Calculated properties

lithium tungstate (Fd-3m, no. 227) (ε_biax = -1.2% in the (001) plane) was studied in PBEsol, where its density equals 5.852 g/cm³, its mean distance to the nearest neighbour equals 1.880 Å, its shortest distance from O to its first shell of neighbours equals 1.794 Å, its longest distance from O to its first shell of neighbours equals 1.794 Å and its strain normal to the (001) plane equals 1.334 %.
Within r2SCAN, TiHf3N4 (Pm-3m, no. 221) (ε_biax = +1.5% in the (001) plane) is found to have a density of 11.70 g/cm³, a mean distance to the nearest neighbour of 2.214 Å, a shortest distance from Hf to its first shell of neighbours of 2.214 Å, a longest distance from Hf to its first shell of neighbours of 2.263 Å and a strain normal to the (001) plane of -0.721 %.
Ni4FeYC8 (F-43m, no. 216) was studied in PBE, where its density equals 5.391 g/cm³, its mean distance to the nearest neighbour equals 1.868 Å, its lattice constant a equals 8.368 Å and its mean distance from the C site to its 4 nearest neighbours equals 1.860 Å.
Rb6ClBr5 (C2/m, no. 12) was studied in r2SCAN, where its density equals 3.811 g/cm³, its mean distance to the nearest neighbour equals 3.519 Å, its lattice constant a equals 11.61 Å, its lattice constant b equals 8.197 Å, its lattice constant c equals 9.155 Å and its β of the conventional cell equals 108.5 °.